BeAg2SnTe3Se (space group P1, No. 1) was studied in DFT-PBEsol (remark: doubtful: the gap is so narrow that the bands may be inverted), where its electron effective mass equals 0.19 mₑ.

Within DFT (LDA), KGaO2 (space group I-42d, No. 122) is found to have an electron effective mass of 0.39 mₑ.

Within DFT-PBEsol, KSr2SbO (space group P4/mmm, No. 123) is found to have an electron effective mass of 0.14 mₑ.

Within PBEsol+D3(BJ), Tl2Se5 (space group I4/m, No. 87) (remark: doubtful) is found to have an electron effective mass of 0.20 mₑ.

In3AlO6 (space group R-3) was studied in r²SCAN+D3(BJ), where its electron effective mass equals 0.25 mₑ.

Within DFT-r2SCAN, Ba2SrAs2O8 (space group R-3m, No. 166) is found to have an electron effective mass of 0.43 mₑ.

Within HLE16, Ag2HgGeS3Se (space group Cm, No. 8) is found to have an electron effective mass of 0.21 mₑ.

Within DFT-HSE06, In2Ga4AsP3Sb2 (space group C2) is found to have an electron effective mass of 0.07 mₑ.

Within DFT-r2SCAN, YBiO4 (space group I41/amd) is found to have an electron effective mass of 0.30 mₑ.

Within DFT-PBEsol, Mg2PAt (space group I-42d, No. 122) is found to have an electron effective mass of 0.14 mₑ.

Within TASK, CdAlBiSe (space group R3m) is found to have an electron effective mass of 0.09 mₑ.

BeZnSnSiP4 (space group I-4) was studied in DFT-r2SCAN, where its electron effective mass equals 0.30 mₑ.

Within DFT (LDA), Y4Te3S4 (space group C2/m, No. 12) is found to have an electron effective mass of 0.35 mₑ.

SnGe3S8 (space group C2, No. 5) was studied in DFT (LDA) (remark: doubtful: it relaxed to a cell whose proportions differ from the given one's by over 8%), where its electron effective mass equals 0.34 mₑ.

Ba3SnTi2O9 (space group P-3m1, No. 164) was studied in DFT-PBEsol (remark: doubtful), where its electron effective mass equals 1.36 mₑ.

PbCd3Zn2Se6 (space group Cm) was studied in HLE16, where its electron effective mass equals 0.40 mₑ.

Sr2HfS4 (space group Pbam, No. 55) was studied in DFT (LDA), where its electron effective mass equals 0.54 mₑ.

Within r²SCAN+rVV10, SrIrO6I (space group P312, No. 149) is found to have an electron effective mass of 1.11 mₑ.

Within r²SCAN+SOC, Mg2Zn4Se5Te (space group P3m1, No. 156) is found to have an electron effective mass of 0.15 mₑ.

Within DFT-PBEsol, Be4ZnSe5 (space group I-4m2, No. 119) is found to have an electron effective mass of 0.40 mₑ.

Within r²SCAN+SOC, Cu4ZrTe4 (space group I-42m, No. 121) is found to have an electron effective mass of 0.63 mₑ.

K2OsO2Br3Cl (space group Fmm2, No. 42) was studied in DFT-r2SCAN (remark: doubtful), where its electron effective mass equals 0.90 mₑ.

Within PBEsol+SOC, Cu2NiZrO4 (space group P2/m) (remark: doubtful) is found to have an electron effective mass of 1.54 mₑ.

Within MGGAC, CsRbCa2AsSb (space group P4mm, No. 99) (remark: doubtful) is found to have an electron effective mass of 0.76 mₑ.

Within BEEF-vdW, BiSO (space group I4/mmm, No. 139) is found to have an electron effective mass of 0.33 mₑ.

Within DFT (LDA), Cd3PbTe4 (space group Pmm2, No. 25) is found to have an electron effective mass of 0.22 mₑ.

Within rVV10, Sn3S4Se2 (space group C2/m) (remark: doubtful) is found to have an electron effective mass of 0.35 mₑ.

Within r²SCAN+SOC, CsRbCa2Sb2 (space group P4mm, No. 99) (remark: doubtful) is found to have an electron effective mass of 0.65 mₑ.

Within BEEF-vdW, CaGa2O4 (space group Fd-3m, No. 227) is found to have an electron effective mass of 0.31 mₑ.

Within WC, MgHg2Te3 (space group Cmc2_1, No. 36) is found to have an electron effective mass of 0.05 mₑ.

ScGaAl2N4 (space group P3m1, No. 156) was studied in DFT-r2SCAN, where its electron effective mass equals 0.96 mₑ.

Within DFT-r2SCAN, LiCd2AlO4 (space group I-42m, No. 121) is found to have an electron effective mass of 0.31 mₑ.